Relaxed structures from a DFT study of interstitial H near the interface of Al2O3 on Ge(001)

They can include metastable forms and reference structures, such as a clean host or a free molecule. Learned potentials proposed many of the starting structures, and made any amorphous part.

A periodic cell (Al104Ge192H9O180, charge +1), relaxed in HSE06:
485
Lattice="11.3521 11.3521 0 -11.3521 11.3521 0 0.9681 0.4424 29.8057" pbc="T T T"
O 8.536 8.744 0.083
O -2.819 8.752 0.073
Ge -6.334 10.56 0.438
Ge 5.009 10.559 0.435
Ge -9.291 13.308 0.519
Ge 2.061 13.312 0.515
Ge -6.965 15.585 0.482
Ge 4.389 15.593 0.472
Ge -0.754 4.875 0.74
Ge -3.872 12.776 0.687
Ge 7.462 12.78 0.671
Ge -0.758 16.232 0.734
Ge 1.075 6.551 0.812
Ge -3.88 7.456 0.807
Ge 7.471 7.455 0.828
Ge 1.075 17.908 0.801
Ge -1.474 9.715 0.858
Ge -1.468 21.065 0.861
Ge 0.311 3.041 1.931
Ge -8.011 11.65 1.894
Ge 3.34 11.654 1.896
Ge -5.375 14.293 1.917
Ge 5.971 14.296 1.914
Ge 0.305 14.394 1.922
Ge 3.077 17.107 1.948
Ge 3.078 5.752 1.955
Ge -5.509 8.798 1.985
Ge 5.84 8.804 1.989
Ge -2.506 5.854 2.093
Ge 0.248 8.486 2.067
Ge -2.503 17.206 2.101
Ge 0.251 19.837 2.07
Ge -2.571 11.421 2.188
Ge 8.781 11.43 2.17
Ge -9.593 10.123 3.225
Ge 1.757 10.123 3.224
Ge -6.881 7.261 3.329
Ge 4.471 7.261 3.331
Ge -1.061 1.556 3.381
Ge -4.016 4.413 3.362
Ge -1.06 12.908 3.383
Ge -4.015 15.765 3.366
Ge 1.766 4.321 3.467
Ge -4.012 10.011 3.541
Ge 7.343 10.022 3.534
Ge -6.721 12.95 3.487
Ge 4.629 12.952 3.489
Ge 1.762 15.674 3.458
Ge -1.167 7.24 3.611
Ge -1.164 18.593 3.614
Ge -2.548 2.98 4.774
Ge -5.416 5.858 4.78
Ge 5.938 5.859 4.782
Ge -8.265 8.686 4.768
Ge 3.086 8.686 4.767
Ge -10.987 11.488 4.782
Ge 0.366 11.489 4.782
Ge -2.548 14.332 4.776
Ge 0.314 5.757 4.867
Ge -5.372 11.493 4.907
Ge 5.985 11.497 4.907
Ge -8.186 14.305 4.904
Ge 3.161 14.309 4.899
Ge 0.316 17.11 4.868
Ge -2.581 8.655 4.971
Ge -2.58 20.013 4.967
Ge -1.133 4.362 6.247
Ge 1.702 7.245 6.237
Ge -6.831 10.06 6.24
Ge -1.097 10.107 6.25
Ge 4.526 10.059 6.236
Ge -1.135 15.718 6.247
Ge 1.701 18.599 6.238
Ge -4.006 7.206 6.301
Ge -9.612 12.879 6.284
Ge -3.93 12.922 6.267
Ge 1.739 12.881 6.281
Ge 7.425 12.924 6.27
Ge -6.786 15.781 6.254
Ge 4.56 15.784 6.251
Ge -4.004 18.562 6.299
Ge -1.096 21.461 6.252
Ge 0.286 2.958 7.674
Ge -2.547 5.779 7.671
Ge 3.135 5.832 7.668
Ge 0.277 8.647 7.668
Ge -5.418 8.659 7.683
Ge 5.937 8.659 7.683
Ge -8.209 11.457 7.699
Ge -2.512 11.509 7.691
Ge 3.15 11.462 7.689
Ge 8.844 11.509 7.696
Ge -5.371 14.344 7.671
Ge 0.284 14.313 7.67
Ge 5.978 14.349 7.665
Ge -2.544 17.14 7.673
Ge 3.133 17.188 7.67
Ge 0.277 20.001 7.672
Ge -1.108 1.567 9.126
Ge -3.951 4.381 9.096
Ge 1.713 4.395 9.088
Ge -1.141 7.212 9.095
Ge 4.536 7.24 9.099
Ge -3.964 10.074 9.086
Ge 1.711 10.054 9.069
Ge 7.388 10.072 9.089
Ge -6.784 12.899 9.097
Ge -1.111 12.918 9.118
Ge 4.571 12.904 9.089
Ge -3.941 15.731 9.097
Ge 1.703 15.752 9.084
Ge -1.144 18.575 9.104
Ge 4.532 18.599 9.101
Ge 1.7 21.407 9.084
Ge 3.102 2.931 10.516
Ge 0.298 5.81 10.534
Ge 5.992 5.822 10.469
Ge -2.572 8.627 10.514
Ge 3.095 8.642 10.498
Ge 8.781 8.639 10.533
Ge -5.345 11.509 10.544
Ge 0.334 11.492 10.483
Ge 6.011 11.518 10.536
Ge 11.676 11.489 10.507
Ge -2.545 14.317 10.537
Ge 3.109 14.297 10.499
Ge 8.793 14.314 10.53
Ge 0.297 17.17 10.538
Ge 5.987 17.183 10.469
Ge 3.09 19.993 10.506
Ge 4.58 4.376 11.826
Ge -1.098 10.077 11.838
Ge 4.566 15.747 11.823
Ge -1.116 4.35 11.929
Ge -6.847 10.08 11.872
Ge 4.516 10.078 11.858
Ge 10.218 10.112 11.879
Ge -1.111 15.713 11.945
Ge 1.697 1.518 12.01
Ge -4.004 7.219 11.965
Ge 7.354 7.201 11.965
Ge 1.697 7.265 11.969
Ge -3.914 12.912 12.014
Ge 1.712 12.869 11.978
Ge 7.434 12.908 12.017
Ge 1.69 18.619 11.98
Ge 3.176 5.759 13.24
Ge -2.521 5.78 13.329
Ge -5.498 8.672 13.311
Ge 5.866 8.666 13.296
Ge -5.408 14.385 13.343
Ge 5.945 14.406 13.313
Ge 3.178 17.128 13.259
Ge 0.159 2.851 13.427
Ge 0.267 8.759 13.357
Ge -8.204 11.42 13.417
Ge -2.403 11.444 13.352
Ge 3.161 11.437 13.384
Ge 8.933 11.495 13.423
Ge 0.259 14.258 13.412
Ge -2.538 17.11 13.359
Ge 0.253 20.117 13.351
Ge 1.725 4.328 14.578
Ge -4.018 10.116 14.602
Ge 7.336 10.083 14.617
Ge 4.496 7.178 14.729
Ge -1.182 7.323 14.697
Ge 4.662 12.852 14.716
Ge 1.814 15.675 14.666
Ge -1.175 18.661 14.691
Ge -6.713 12.858 14.768
Ge -3.873 15.617 14.842
Ge 7.464 15.681 14.791
Ge 4.467 18.559 14.764
Ge 1.7 10.109 14.898
Ge 1.621 21.494 14.913
Ge -1.035 12.802 14.988
Ge 10.095 12.972 15.14
Ge 0.402 5.903 15.842
Ge 0.406 17.245 15.841
Ge 2.962 2.781 16.028
Ge 6.288 6.049 15.986
Ge -5.093 6.063 16.003
Ge -2.824 8.598 16.036
Ge 6.438 11.841 15.994
Ge -4.803 11.962 15.964
Ge 8.546 8.57 16.051
Ge 3.118 14.133 16.11
Ge 2.813 8.317 16.162
Ge -2.986 13.7 16.172
Ge 2.756 19.706 16.154
Ge 7.907 13.829 16.404
Ge 0.525 0.407 16.563
Ge 0.68 11.726 16.57
O 7.466 7.222 16.698
O -3.922 7.277 16.679
O 1.52 7.043 16.829
O 1.49 18.413 16.831
H -0.295 5.205 17.027
H -0.316 16.553 17.013
O 1.705 1.886 17.079
O 1.786 13.225 17.082
H -5.169 11.444 17.342
O -2.277 9.514 17.386
O 9.094 9.488 17.395
H 5.893 11.489 17.365
O 6.374 14.501 17.386
O 3.385 3.624 17.55
O -7.787 9.14 17.452
O 3.585 9.113 17.47
O -5.264 14.52 17.596
O 5.687 5.894 17.685
O 3.578 14.882 17.654
O 5.778 17.206 17.729
O -2.618 13.844 17.931
O 0.346 10.983 18.082
O 8.694 13.681 18.072
O 0.338 22.327 18.082
O -4.905 9.166 18.233
O 6.469 9.151 18.198
Al -6.397 15.667 18.199
Al 5.245 15.582 18.415
Al 1.774 3.167 18.564
Al 1.004 6.74 18.606
Al -4.765 7.356 18.556
Al 6.586 7.361 18.552
Al 1.859 14.496 18.581
Al 0.983 18.098 18.601
Al -6.607 9.157 18.681
Al 4.78 9.174 18.694
O 1.724 5.098 18.84
O 1.691 16.435 18.801
H -6.36 12.724 18.893
Al -4.25 13.899 18.893
O 0.028 3.082 18.999
Al -2.972 9.337 19.002
Al 8.355 9.357 19.005
Al 7.037 13.762 18.994
O 0.082 14.389 18.972
O 1.273 8.312 19.187
O 5.785 12.608 19.204
O 1.264 19.668 19.191
O -0.59 6.182 19.343
O -0.609 17.547 19.33
O -3.212 7.559 19.383
Al 0.362 9.766 19.391
O -5.527 12.617 19.351
O -3.224 18.916 19.393
Al 0.332 21.113 19.385
Al -1.448 13.554 19.538
O -6.324 7.679 19.581
O 5.052 7.675 19.58
Al 9.839 13.575 19.563
O 6.581 15.299 19.737
O 4.46 4.677 19.811
O -1.273 9.135 19.831
O 4.355 16.143 19.837
O -1.295 20.492 19.845
O -6.918 10.43 19.887
O 4.464 10.387 19.931
Al -0.18 15.911 20.024
Al -0.164 4.571 20.085
O -3.632 10.597 20.072
O 7.71 10.647 20.051
O -3.162 13.1 20.116
O -4.425 15.176 20.107
O 2.519 2.971 20.184
Al 6.03 11.285 20.216
O 2.504 14.359 20.23
Al 2.764 4.881 20.343
Al -1.552 7.411 20.337
Al -5.295 11.133 20.292
Al 2.693 16.267 20.335
Al -1.581 18.765 20.343
O 8.093 13.244 20.364
O -1.032 12.034 20.58
O 10.246 12.05 20.561
O -1.622 15.063 20.616
O -1.596 3.732 20.717
O 1.385 10.677 20.691
O 1.346 22.042 20.692
O 2.989 6.528 21.081
Al -8.276 10.474 21.093
Al 3.117 10.47 21.099
Al 5.616 15.787 21.149
O 2.923 17.914 21.094
Al -5.685 15.774 21.2
O 1.098 4.913 21.294
Al 4.542 7.508 21.284
Al -2.749 11.686 21.307
O 1.038 16.292 21.267
Al 4.488 18.822 21.264
Al 8.52 11.657 21.371
Al -3.173 14.563 21.362
Al 8.391 14.461 21.637
O 5.637 6.126 21.693
O -0.169 7.324 21.716
Al 0.321 11.777 21.664
Al 11.602 11.786 21.654
O 5.651 17.496 21.697
O -0.213 18.698 21.729
O -2.571 6.983 21.817
O -2.599 18.315 21.829
Al 2.697 2.39 21.877
Al 1.422 6.566 21.928
Al 2.742 13.745 21.883
Al 1.361 17.926 21.935
O -7.821 8.995 21.991
O 3.512 8.976 22.009
O -5.136 11.486 22.005
O 6.275 11.521 21.986
O -7.914 12.004 22.006
O 3.465 12.002 22.013
O -5.074 8.544 22.103
O 6.234 8.482 22.13
O -6.826 14.687 22.064
O 4.563 14.656 22.07
O 0.955 1.892 22.31
Al 7.06 6.936 22.32
Al -4.279 6.999 22.282
O 0.995 13.238 22.325
O 7.246 15.574 22.333
O -2.74 13.122 22.433
O -4.096 15.635 22.447
O 8.803 13.012 22.589
O 8.49 10.322 22.683
O -2.833 10.386 22.669
Al -1.308 7.102 23.057
Al 6.758 9.843 23.123
Al -4.572 9.885 23.125
Al -6.479 11.934 23.084
Al 4.921 11.951 23.061
Al -1.342 18.435 23.071
O -0.057 10.889 23.157
O 11.267 10.879 23.154
O 2.557 3.236 23.501
O 2.579 14.603 23.504
O 1.731 6.671 23.587
O 1.692 18.018 23.59
Al -7.495 9.06 23.761
Al 3.852 9.065 23.769
Al -7.075 14.821 23.821
Al 4.298 14.807 23.822
O -3.961 6.447 23.946
O -6.246 10.368 23.888
O 5.11 10.373 23.854
Al 9.755 10.237 23.972
Al -1.579 10.272 23.973
Al 0.892 14.038 24.044
O -3.977 17.805 24
Al 0.881 2.687 24.053
Al -2.542 13.222 24.145
Al 7.107 15.945 24.096
O -0.969 5.79 24.232
O -1.344 8.466 24.16
Al -4.251 15.941 24.168
O -0.993 17.126 24.247
O -1.357 19.797 24.182
O -6.54 13.185 24.303
O 4.833 13.174 24.313
Al 8.862 13.182 24.304
O -1.059 2.892 24.418
O 4.427 7.6 24.401
O -1.082 14.23 24.369
O 4.43 18.933 24.363
O 5.302 16.124 24.526
O -8.768 10.014 24.627
O 2.588 10.018 24.645
Al 1.052 10.918 24.574
O -4.001 14.104 24.617
O 7.37 14.121 24.55
O -6.075 16.128 24.552
Al 1.039 22.255 24.562
Al 0.775 5.922 24.729
Al 0.748 17.262 24.736
O -4.208 9.128 24.831
O 7.127 9.124 24.853
O -2.334 11.629 24.936
O 1.306 1.225 25.044
O 9.027 11.554 24.99
O 1.315 12.59 25.058
O 0.857 4.236 25.182
O 0.845 15.571 25.178
Al -1.413 4.396 25.387
Al -3.718 7.472 25.367
Al 7.629 7.48 25.402
Al -1.434 15.711 25.376
Al 4.892 17.691 25.435
Al 4.893 6.348 25.454
O -0.156 10.076 25.569
O -0.143 21.41 25.581
O -3.194 4.71 25.659
O -3.203 16.048 25.709
Al -0.641 8.258 25.928
Al -0.645 19.603 25.943
Al -6.185 12.829 26.048
O 0.668 6.99 26.134
Al 5.175 12.817 26.059
O 0.659 18.334 26.14
O -4.781 11.739 26.153
O 6.579 11.727 26.179
Al -4.934 9.989 26.263
Al 6.414 9.976 26.287
Al 7.307 14.586 26.306
O -2.314 7.646 26.395
Al -8.108 10.15 26.356
Al 3.243 10.147 26.371
O -7.64 11.936 26.447
Al -4.057 14.573 26.364
O -2.315 18.994 26.423
O -5.021 6.887 26.461
O 6.325 6.896 26.493
O 3.716 11.935 26.462
O 2.747 3.097 26.659
O 3.761 5.879 26.732
Al -2.956 11.705 26.685
Al 8.397 11.664 26.72
Al -9.241 12.791 26.747
O 2.756 14.453 26.664
O 3.759 17.231 26.717
Al 2.118 12.797 26.763
O -5.717 14.33 26.829
O 5.675 14.318 26.814
O -6.475 9.609 26.944
O 8.53 13.488 26.854
Al 0.905 3.835 26.958
O -0.907 4.052 27.046
O 2.757 8.508 26.97
O 4.872 9.61 26.967
O -2.885 13.493 27.01
Al 0.896 15.18 26.956
O -0.916 15.373 27.034
O 2.76 19.861 26.953
O -9.666 10.971 27.213
O 1.686 10.969 27.215
Al 2.143 6.834 27.273
O -3.432 9.983 27.297
O 7.91 9.962 27.333
Al 2.136 18.193 27.262
Al -0.096 10.574 27.422
Al -0.095 21.922 27.431
O 0.572 2.161 27.474
O -1.365 11.747 27.531
O 0.585 13.515 27.503
Al 3.454 4.344 27.613
O -0.651 8.911 27.639
O 9.975 11.737 27.578
Al 3.432 15.713 27.618
Al 10.132 13.623 27.749
O -0.648 20.26 27.654
Al -1.22 13.616 27.775
O 1.767 5.087 27.865
Al -2.381 8.681 27.922
O 1.753 16.446 27.855
Al 8.977 8.668 27.951
Al -4.966 6.833 28.271
Al 6.381 6.835 28.297
Al 3.87 8.618 28.442
Al 3.877 19.972 28.422
O -3.361 7.483 28.887
H -5.796 10.511 28.887
H 5.538 10.507 28.889
O -5.121 16.555 28.892
O 6.237 16.557 28.882
O -3.362 18.824 28.913
O 2.538 7.327 28.977
Al -9.222 11.043 28.979
Al 2.121 11.042 28.985
O -8.768 12.718 28.994
O 2.598 12.712 28.994
O 2.538 18.684 28.965
O -6.113 7.796 29.058
O 5.235 7.801 29.086
H -0.368 5.028 29.175
H -0.378 16.39 29.171
O 0.405 10.795 29.289
O 0.418 22.137 29.293
O 3.951 3.766 29.371
O -8.056 9.93 29.438
O 9.564 13.95 29.398
O 3.948 15.128 29.365
O 3.28 9.927 29.455
O -1.714 13.922 29.456
O -4.052 12.102 29.713
O 7.286 12.103 29.694

A periodic cell (Al104Ge192H9O180, net moment 1 μB), relaxed in HSE06:
485
Lattice="11.3521 11.3521 0 -11.3521 11.3521 0 0.9681 0.4424 29.8057" pbc="T T T"
O -2.818 8.737 0.083
O 8.534 8.752 0.07
Ge -6.345 10.551 0.433
Ge 5.018 10.554 0.43
Ge -9.288 13.311 0.513
Ge 2.062 13.306 0.52
Ge -6.961 15.591 0.47
Ge 4.387 15.581 0.483
Ge -0.759 4.869 0.729
Ge -3.891 12.77 0.673
Ge 7.482 12.77 0.683
Ge -0.757 16.219 0.737
Ge 1.073 6.544 0.798
Ge -3.884 7.446 0.827
Ge 1.073 17.896 0.811
Ge -3.879 18.805 0.801
Ge -1.469 9.704 0.861
Ge -1.472 21.064 0.857
Ge 0.301 3.032 1.921
Ge 3.072 5.743 1.949
Ge -8.016 11.644 1.893
Ge 3.34 11.64 1.89
Ge -5.386 14.285 1.911
Ge 5.975 14.282 1.914
Ge 0.305 14.383 1.929
Ge -5.517 8.793 1.987
Ge 5.838 8.789 1.978
Ge 3.073 17.093 1.958
Ge -2.506 5.84 2.095
Ge 0.246 8.469 2.067
Ge -2.512 17.197 2.088
Ge 0.243 19.829 2.068
Ge -2.578 11.415 2.17
Ge 8.778 11.412 2.188
Ge -9.599 10.112 3.224
Ge 1.753 10.106 3.217
Ge -6.885 7.25 3.332
Ge 4.466 7.249 3.325
Ge -1.063 1.545 3.384
Ge -4.018 4.4 3.363
Ge -1.068 12.893 3.377
Ge -4.022 15.753 3.357
Ge 1.757 4.309 3.459
Ge -4.016 10.008 3.535
Ge 7.334 9.999 3.537
Ge -6.728 12.941 3.487
Ge 4.628 12.937 3.485
Ge 1.76 15.66 3.468
Ge -1.167 7.225 3.611
Ge -1.174 18.58 3.609
Ge -2.555 2.966 4.776
Ge -5.419 5.843 4.78
Ge 5.924 5.84 4.776
Ge -8.272 8.671 4.768
Ge 3.076 8.667 4.763
Ge -10.994 11.474 4.783
Ge 0.353 11.463 4.771
Ge -2.559 14.313 4.769
Ge 0.308 5.74 4.869
Ge -5.378 11.482 4.907
Ge 5.973 11.477 4.907
Ge -8.199 14.292 4.9
Ge 3.159 14.287 4.902
Ge 0.304 17.093 4.867
Ge -2.586 8.643 4.963
Ge -2.591 19.991 4.97
Ge 1.693 7.228 6.239
Ge -6.835 10.044 6.24
Ge 4.509 10.039 6.234
Ge -1.145 15.691 6.242
Ge 1.694 18.58 6.236
Ge -1.106 21.442 6.249
Ge -1.142 4.348 6.25
Ge -4.007 7.193 6.297
Ge -1.106 10.087 6.253
Ge 1.728 12.847 6.266
Ge -9.621 12.863 6.283
Ge -3.938 12.906 6.271
Ge 7.415 12.905 6.266
Ge -6.802 15.764 6.253
Ge 4.561 15.764 6.252
Ge -4.019 18.537 6.295
Ge 0.272 2.938 7.673
Ge -2.551 5.77 7.676
Ge 3.118 5.81 7.674
Ge -5.418 8.64 7.679
Ge 0.266 8.625 7.675
Ge 5.916 8.632 7.675
Ge -8.219 11.439 7.695
Ge 3.126 11.432 7.69
Ge -2.525 11.484 7.697
Ge 8.828 11.489 7.69
Ge -5.39 14.324 7.67
Ge 0.273 14.27 7.654
Ge 5.974 14.326 7.672
Ge -2.566 17.103 7.662
Ge 3.129 17.165 7.665
Ge 0.266 19.978 7.667
Ge 1.69 4.372 9.094
Ge -1.15 7.198 9.114
Ge 4.517 7.221 9.103
Ge 1.69 10.03 9.087
Ge 7.366 10.049 9.071
Ge -3.978 10.05 9.1
Ge -6.798 12.877 9.099
Ge -1.12 12.89 9.121
Ge 4.547 12.877 9.081
Ge 10.23 12.895 9.122
Ge -3.967 15.708 9.099
Ge 1.706 15.698 9.055
Ge 7.404 15.714 9.101
Ge -1.158 18.532 9.079
Ge 4.535 18.576 9.093
Ge 1.691 21.384 9.078
Ge 3.08 2.904 10.514
Ge 5.963 5.798 10.477
Ge -2.578 8.617 10.54
Ge 3.076 8.611 10.513
Ge 8.754 8.594 10.49
Ge 0.314 11.468 10.508
Ge 5.978 11.486 10.52
Ge -2.577 14.279 10.527
Ge 3.097 14.263 10.51
Ge 8.801 14.298 10.54
Ge 0.282 17.096 10.482
Ge 5.983 17.158 10.47
Ge 3.092 19.971 10.491
Ge 0.303 22.811 10.499
Ge 0.283 5.783 10.555
Ge -5.373 11.482 10.554
Ge 4.541 4.356 11.83
Ge 10.205 10.032 11.83
Ge 4.573 15.709 11.825
Ge -6.881 10.06 11.9
Ge -1.134 10.086 11.887
Ge 4.492 10.057 11.871
Ge -1.125 15.665 11.914
Ge 1.696 18.525 11.887
Ge 1.684 1.478 12.006
Ge -1.112 4.318 11.976
Ge -4.005 7.182 11.971
Ge 1.681 7.234 11.994
Ge 7.33 7.194 11.959
Ge -3.936 12.874 12.019
Ge 1.69 12.852 12.005
Ge 7.397 12.89 11.977
Ge 3.169 17.09 13.237
Ge 0.264 19.98 13.229
Ge 3.155 5.726 13.28
Ge -5.504 8.638 13.302
Ge 5.834 8.642 13.316
Ge 8.865 11.42 13.311
Ge -5.44 14.356 13.321
Ge 5.948 14.378 13.337
Ge -2.548 17.082 13.308
Ge -2.55 5.729 13.364
Ge 0.257 8.744 13.368
Ge 3.145 11.412 13.413
Ge -2.425 11.471 13.424
Ge 0.162 14.191 13.428
Ge 0.224 2.824 13.469
Ge -8.287 11.374 13.458
Ge -4.024 10.057 14.613
Ge 7.267 10.125 14.62
Ge 1.728 15.662 14.591
Ge -1.178 18.623 14.636
Ge 1.789 4.272 14.702
Ge -1.181 7.281 14.692
Ge -6.719 12.795 14.742
Ge 4.642 12.851 14.75
Ge 4.489 18.502 14.743
Ge 4.462 7.169 14.767
Ge -3.907 15.642 14.779
Ge 1.637 10.13 14.924
Ge 7.482 15.591 14.865
Ge 1.493 21.315 14.864
Ge 10.23 12.645 14.992
Ge -1.253 12.951 15.134
Ge 0.382 17.227 15.848
Ge 0.409 5.888 15.864
Ge -5.069 6.017 16.008
Ge 6.289 6.058 15.996
Ge -2.812 8.548 16.047
Ge 8.534 8.573 15.951
Ge -4.904 11.821 15.998
Ge 6.492 11.955 16.024
Ge 2.987 14.12 16.037
Ge 2.777 19.652 16.134
Ge 2.786 8.348 16.168
Ge 8.343 13.664 16.189
Ge -8.134 14.201 16.162
Ge -3.431 13.812 16.408
Ge -0.413 21.968 16.456
O 7.502 7.252 16.645
Ge 0.54 11.762 16.56
O -3.889 7.208 16.702
O 1.485 7.083 16.832
O 1.482 18.375 16.843
H -0.336 16.525 17.015
H -0.298 5.221 17.06
O 1.715 13.232 17.072
O 1.947 2.046 17.336
O 9.164 9.505 17.336
H 1.48 1.195 17.355
O -7.785 9.101 17.436
O -2.263 9.482 17.381
H -5.438 11.459 17.369
H 6.036 11.602 17.431
O -4.929 14.517 17.397
O 3.635 9.096 17.459
O 6.213 14.641 17.509
O 3.689 3.704 17.628
O 3.406 14.966 17.553
O 5.846 5.877 17.736
O 5.662 17.27 17.699
O 8.762 13.801 17.933
O 0.316 22.219 18.031
O 0.331 10.99 18.082
O -2.633 13.659 18.072
O -4.894 9.155 18.185
O 6.529 9.15 18.18
Al 4.994 15.634 18.206
Al -6.057 15.627 18.43
Al 0.994 6.781 18.608
Al -4.776 7.365 18.55
Al 6.625 7.355 18.563
Al 1.808 14.498 18.57
Al 1.014 18.081 18.617
Al 1.87 3.306 18.668
Al -6.591 9.178 18.666
Al 4.825 9.192 18.684
O 1.778 5.17 18.823
O 1.719 16.438 18.849
Al 7.033 13.835 18.886
O 0.096 3.141 19.032
Al -3 9.365 18.992
Al 8.371 9.355 18.998
Al -4.292 13.767 18.997
O 0.051 14.416 18.994
O 1.275 8.346 19.202
O -5.557 12.627 19.209
O 5.82 12.634 19.204
O 1.294 19.639 19.236
O -0.596 6.227 19.347
O -0.584 17.531 19.344
O -3.23 7.581 19.397
Al 0.34 9.788 19.393
O -3.17 18.917 19.364
Al 0.381 21.093 19.434
Al 9.898 13.614 19.533
O -6.309 7.697 19.579
O 5.107 7.709 19.594
Al -1.488 13.566 19.558
O -1.293 9.162 19.835
O -4.731 15.307 19.752
O 4.457 16.037 19.802
O -1.269 20.491 19.824
O 4.408 4.835 19.864
O -6.893 10.402 19.906
O 4.475 10.414 19.904
O -3.639 10.653 20.042
Al -0.208 4.616 20.107
O 7.72 10.616 20.058
O 8.223 13.134 20.131
O 6.908 15.165 20.096
Al -0.134 15.915 20.071
Al -5.319 11.289 20.204
Al 6.052 11.31 20.212
O 2.509 14.341 20.207
O 2.545 3.101 20.279
Al -1.579 7.445 20.345
Al 2.771 16.232 20.349
Al -1.54 18.765 20.332
Al 2.752 5.005 20.38
O -3.24 13.242 20.365
O -1.09 12.044 20.567
O 10.346 12.066 20.562
O -1.637 3.759 20.66
O 1.367 10.708 20.693
O -1.571 15.078 20.708
O 1.397 22.052 20.683
O 2.982 6.629 21.141
Al -8.221 10.486 21.093
Al 3.115 10.5 21.074
O 2.999 17.881 21.091
Al -5.699 15.8 21.165
Al 5.66 15.773 21.182
O 1.065 5.027 21.282
Al 4.571 7.539 21.293
Al 8.606 11.707 21.28
O 1.098 16.279 21.302
Al 4.546 18.863 21.277
Al -2.819 11.659 21.363
Al 8.157 14.564 21.352
Al -2.936 14.465 21.63
O 5.683 6.149 21.718
O -0.201 7.401 21.734
Al 0.27 11.791 21.66
Al 11.681 11.81 21.658
O 5.644 17.483 21.678
O -0.161 18.696 21.714
O -2.584 6.972 21.83
O -2.561 18.351 21.817
Al 2.774 2.424 21.897
Al 1.394 6.664 21.944
Al 2.713 13.751 21.883
Al 1.427 17.929 21.926
O -7.831 8.993 22.004
O 3.546 9.033 22.007
O -5.074 11.517 21.978
O 6.227 11.504 21.986
O -7.873 12.021 22.007
O 3.446 12.023 22.013
O -5.11 8.483 22.133
O 6.259 8.529 22.118
O -6.747 14.661 22.088
O 4.513 14.71 22.071
O 1.02 1.912 22.326
Al -4.284 6.933 22.311
Al 7.095 7.002 22.301
O 0.962 13.25 22.323
O -4.067 15.581 22.345
O 8.62 13.126 22.438
O 7.248 15.641 22.445
O 8.527 10.391 22.648
O -2.539 13.013 22.588
O -2.855 10.327 22.681
Al -1.327 7.101 23.07
Al -4.588 9.846 23.118
Al 6.778 9.916 23.08
O 11.303 10.91 23.15
Al -6.418 11.96 23.057
Al 4.894 11.955 23.068
Al -1.295 18.467 23.055
O -0.076 10.883 23.159
O 2.606 3.27 23.517
O 2.559 14.597 23.516
O 1.684 6.73 23.608
O 1.727 18.042 23.587
Al -7.493 9.076 23.764
Al 3.872 9.087 23.766
Al -7.025 14.815 23.835
Al 4.278 14.834 23.825
O -6.233 10.381 23.854
O 5.124 10.394 23.89
Al 0.911 2.702 24.047
O -3.975 6.458 23.996
Al -1.591 10.245 23.97
Al 9.771 10.285 23.953
O -3.935 17.804 23.959
Al 8.821 13.233 24.141
Al 0.887 14.042 24.056
Al -4.221 15.952 24.105
O -0.984 5.787 24.245
O -1.357 8.456 24.19
Al 7.102 15.947 24.163
O -0.964 17.151 24.232
O -1.332 19.834 24.156
O -6.508 13.175 24.319
Al -2.483 13.186 24.301
O 4.821 13.199 24.301
O -1.07 2.889 24.374
O 4.439 7.603 24.374
O -1.054 14.248 24.423
O 4.425 18.964 24.406
O -6.027 16.137 24.537
O -8.757 10.029 24.643
O 2.595 10.027 24.639
Al 1.048 10.909 24.566
O -3.975 14.121 24.558
O 7.361 14.114 24.618
O 5.28 16.138 24.559
Al 1.058 22.283 24.568
Al 0.755 5.928 24.735
Al 0.779 17.284 24.729
O 7.154 9.143 24.812
O -4.22 9.128 24.852
O 9.027 11.637 24.931
O -2.318 11.56 24.993
O 1.327 1.249 25.057
O 1.307 12.583 25.055
O 0.862 4.237 25.174
O 0.851 15.599 25.19
Al -1.432 4.371 25.372
Al 4.903 6.354 25.436
Al -3.717 7.483 25.398
Al 7.641 7.497 25.364
Al -1.399 15.753 25.392
Al 4.896 17.709 25.454
O -0.132 10.062 25.587
O -0.141 21.438 25.569
O -3.199 4.708 25.709
O -3.179 16.059 25.669
Al -0.641 8.257 25.946
Al -0.632 19.625 25.923
Al 5.172 12.839 26.042
Al -6.169 12.817 26.063
O 0.672 18.35 26.136
O 0.661 6.986 26.151
Al 6.421 10.002 26.239
O -4.766 11.729 26.184
O 6.578 11.753 26.152
Al -4.933 9.977 26.286
Al -4.037 14.587 26.311
O -2.311 7.644 26.425
Al -8.105 10.152 26.369
Al 3.253 10.159 26.361
Al 7.3 14.581 26.361
O -2.304 19.009 26.39
O -5.023 6.904 26.492
O 6.342 6.902 26.461
O -7.629 11.939 26.467
O 3.719 11.946 26.453
O 2.763 3.107 26.664
O 3.769 5.886 26.717
Al -2.95 11.667 26.724
Al 8.402 11.713 26.678
O 2.746 14.456 26.664
O 3.764 17.24 26.734
Al -9.227 12.803 26.766
Al 2.116 12.796 26.754
O -5.672 14.32 26.818
O 5.639 14.339 26.829
O 4.887 9.618 26.941
O -2.822 13.489 26.872
Al 0.903 3.837 26.951
O -0.908 4.032 27.029
O 2.768 8.516 26.96
O -6.476 9.613 26.967
O 8.473 13.502 27.01
Al 0.908 15.192 26.964
O 2.759 19.868 26.973
O -0.903 15.405 27.055
O -9.661 10.976 27.217
O 1.693 10.975 27.22
Al 2.143 6.847 27.263
O -3.438 9.963 27.334
O 7.923 9.99 27.286
Al 2.144 18.193 27.273
Al -0.088 10.572 27.431
Al -0.09 21.935 27.417
O 0.59 2.173 27.501
O 9.992 11.755 27.528
O 0.577 13.518 27.486
Al 3.44 4.367 27.616
O -1.37 11.738 27.581
Al 3.458 15.703 27.613
O -0.647 20.274 27.637
O -0.646 8.911 27.657
Al -1.216 13.624 27.757
Al 10.137 13.623 27.772
O 1.763 5.099 27.855
Al 8.974 8.69 27.915
O 1.771 16.446 27.868
Al -2.373 8.667 27.952
Al -4.973 6.837 28.294
Al 6.391 6.839 28.268
Al 3.882 8.624 28.425
Al 3.87 19.974 28.443
O -3.363 7.469 28.91
O 7.996 7.486 28.88
H -5.81 10.501 28.885
H 5.563 10.509 28.875
O -5.114 16.563 28.882
O 6.228 16.557 28.893
O 2.544 7.333 28.967
Al -9.229 11.045 28.985
Al 2.133 11.042 28.984
O -8.751 12.714 28.989
O 2.588 12.717 28.995
O 2.536 18.685 28.978
O -6.117 7.803 29.085
O 5.245 7.8 29.06
H -0.376 5.027 29.165
H -0.369 16.373 29.171
O 0.421 10.782 29.299
O 0.408 22.151 29.291
O 3.951 3.775 29.363
O 3.302 9.932 29.443
O -1.783 13.945 29.409
O 3.952 15.118 29.372
O -8.07 9.931 29.459
O 9.64 13.922 29.456
O -4.067 12.095 29.692
O 7.303 12.095 29.71
